1. AuAgN2O6 in P2, at 4 GPa: HSE theoretical band gap 2.26 eV